{"compound": "Sc2Ir2B", "space_group": "Pnma", "method": "DFT-r2SCAN", "density [g/cc]": 10.76, "energy relative to the most stable decomposition products [meV atom⁻¹]": 186, "atomization energy per atom [eV per atom]": 6.54, "DOS(E_F) [per eV per atom]": 0.14}
{"compound": "NdMn2GeSi", "space_group": "I4mm", "method": "DFT-r2SCAN", "heat of formation [eV per atom]": -0.62}
{"compound": "L21 Rh2MnSi", "system": "(331)-oriented surface", "method": "r²SCAN+rVV10", "vacuum work function [eV]": 4.46}
{"compound": "Nb2Fe", "space_group": "P42/mnm", "method": "DFT-PBEsol", "net spin moment [μB per atom]": 0.00}
{"compound": "Cu7MnFe10O24", "space_group": "C2/m", "system": "(13-1)-oriented surface", "method": "DFT-r2SCAN", "remark": "may be polar", "γ_surf [J m-2]": 1.31}
{"compound": "Ti11CrAl4", "space_group": "Amm2", "method": "DFT-r2SCAN", "heat of formation [eV per atom]": -0.26}
{"compound": "Ru35BeO2", "space_group": "P3m1", "method": "DFT-r2SCAN", "average volume per atom [Å^3/atom]": 13.0}
{"compound": "Hf4CoC2", "space_group": "Cmcm", "system": "(001) surface", "method": "DFT-r2SCAN", "γ_surf [J m-2]": 2.28}
{"compound": "Ni2Pd4Cu3", "space_group": "C2/m", "method": "DFT-r2SCAN", "average volume per atom [Å^3/atom]": 13.0}
{"compound": "ZnZrTe3", "space_group": "C2/m", "method": "r²SCAN+rVV10", "heat of formation [eV per atom]": -0.73}
{"compound": "Fe4CoSiB2", "space_group": "I4/mcm", "method": "DFT-r2SCAN", "density [g/cc]": 7.11, "energy relative to the most stable decomposition products [meV atom⁻¹]": 82, "atomization energy per atom [eV per atom]": 5.28, "DOS(E_F) [per eV per atom]": 0.73}
{"compound": "CuHfF2", "space_group": "P4/mmm", "method": "DFT-r2SCAN", "average volume per atom [Å^3/atom]": 15.0}
{"compound": "Cs6BeGe8", "space_group": "Fmm2", "method": "DFT-HSE06", "calculated E_g (direct) [eV]": 1.48, "calculated band gap with SOC [eV]": 1.43, "density [g/cc]": 4.22, "energy relative to the most stable decomposition products [meV atom⁻¹]": 11}
{"compound": "Cu3ZnFe8O16", "space_group": "P1", "method": "r²SCAN+U", "density [g/cc]": 5.33, "energy relative to the most stable decomposition products [meV atom⁻¹]": 50}
{"compound": "Ta3CoB4", "space_group": "P2_1/m", "method": "DFT-r2SCAN", "density [g/cc]": 12.98, "energy relative to the most stable decomposition products [meV atom⁻¹]": 105, "atomization energy per atom [eV per atom]": 7.32, "DOS(E_F) [per eV per atom]": 0.28}
{"compound": "NbV5In2", "space_group": "P-4m2", "method": "DFT-r2SCAN", "average volume per atom [Å^3/atom]": 16.6}
{"compound": "Ga5C", "space_group": "C2/m", "method": "DFT-r2SCAN", "calculated E_g [eV]": 0.00}
{"compound": "Zn3BN3", "space_group": "P6_3/mmc", "method": "DFT-r2SCAN", "density [g/cc]": 5.08, "energy relative to the most stable decomposition products [meV atom⁻¹]": 77, "atomization energy per atom [eV per atom]": 3.91}
{"compound": "Cu3CoFe8O16", "space_group": "Pmna", "method": "DFT-r2SCAN", "compression modulus [GPa]": 175}
{"compound": "Hf5Nb7TeS5", "space_group": "P4mm", "method": "DFT-r2SCAN", "heat of formation [eV per atom]": -0.95}
{"compound": "rammelsbergite (NiAs2)", "space_group": "Pnnm", "method": "r²SCAN+rVV10", "density [g/cc]": 7.17, "atomization energy per atom [eV per atom]": 3.98, "DOS(E_F) [per eV per atom]": 0.384, "experiment": "density 7.091 g/cm³ (rammelsbergite, calculated from cell, X-ray)"}
{"compound": "YInTiO5", "space_group": "P4/mmm", "method": "DFT-r2SCAN", "heat of formation [eV per atom]": -2.93}
{"compound": "LaCe2H6", "space_group": "Immm", "method": "DFT-r2SCAN", "density [g/cc]": 5.40, "energy relative to the most stable decomposition products [meV atom⁻¹]": 0, "atomization energy per atom [eV per atom]": 3.57, "DOS(E_F) [per eV per atom]": 0.29}
{"compound": "NaLi3Tl2Bi2", "space_group": "P-3m1", "method": "r²SCAN+rVV10", "shear modulus [GPa]": 18, "Young's modulus [GPa]": 45}
{"compound": "Sc2In2N3", "space_group": "P-3m1", "system": "spin-unpolarized", "method": "DFT-r2SCAN", "average volume per atom [Å^3/atom]": 16.5}
{"compound": "Fe7O8", "space_group": "P-1", "method": "r²SCAN+U", "net magnetic moment per magnetic atom with unconstrained spin directions [Bohr magnetons]": 0.00}
{"compound": "K3Sr5Nb4V4O24", "space_group": "C2", "method": "DFT-r2SCAN", "compression modulus [GPa]": 162}
{"compound": "Li6Tc3N6HF2", "space_group": "P6_3/mcm", "method": "DFT-r2SCAN", "fully quasi-harmonic mean linear thermal expansivity at room temperature computed with r2SCAN [10⁻⁶/K]": 13.2, "fraction of the positive contribution to thermal expansion canceled by modes with negative Grüneisen parameters at room temperature (r2SCAN) [%]": 0.00, "minimum principal CTE α_min at room temperature (r2SCAN) [10⁻⁶/K]": 8.4, "r2SCAN linear thermal expansion coefficient (LTEC) along the direction of maximum expansion at room temperature [10⁻⁶/K]": 20.8}
{"compound": "TiMoO4F2", "space_group": "P1", "method": "r²SCAN+rVV10", "net spin moment [μB per atom]": 0.00}
{"compound": "SrTcO3", "space_group": "C2/m", "method": "DFT-r2SCAN", "shear modulus [GPa]": 42, "Young's modulus [GPa]": 109}
{"compound": "Th4AuAs3", "space_group": "Cmcm", "method": "r²SCAN+rVV10", "density [g/cc]": 10.44, "energy relative to the most stable decomposition products [meV atom⁻¹]": 25, "atomization energy per atom [eV per atom]": 6.14, "DOS(E_F) [per eV per atom]": 0.85}
{"compound": "CoIr2S5", "space_group": "C2/c", "method": "r²SCAN+rVV10", "density [g/cc]": 7.82, "energy relative to the most stable decomposition products [meV atom⁻¹]": 104, "atomization energy per atom [eV per atom]": 4.88, "DOS(E_F) [per eV per atom]": 0.19}